DFT results

* YRuB2 (Pnma): DFT-r2SCAN unscreened Drude plasma energy 2.24 eV, minimum unscreened plasma energy over polarizations 2.13 eV, lowest plasmon excitation energy 19.04 eV, percentage of solar radiation absorbed by an opaque slab 50 %, visible transmittance T_vis at a film thickness of 10 nm 25 %, spectral extent of optical hyperbolicity 0.00 eV